{"formula": "monoclinic HfO₂", "case": "defect pair of a substitutional niobium impurity at the hafnium site and the oxygen vacancy, O site in a shell of 4 Hf, mean radius 2.20 Å, charge states -2 and -3 with net moments of 1 μB and 2 μB respectively, the -3 state being metastable", "xc": "HISS", "remark": "the host also self-traps holes; such values missed their lab check", "classical (Franck-Condon) emission energy for radiative hole capture at charge -3 [eV]": 5.65}